## amorphous InGaZnO₄, O atom (bonded to 1 In, 1 Ga and 1 Zn; 2.93 Å from the defect) at an O vacancy (charge +2; the missing O was bonded to 2 In, 1 Ga and 1 Zn; nearest metals Zn at 2.5 Å, In at 2.5 Å, Ga at 2.7 Å, In at 2.8 Å and Zn at 3.1 Å)
HSE06 on r2SCAN geometries results
remark: such values missed their lab check; a learned potential made the glass
¹⁷O C_Q: 6.11 MHz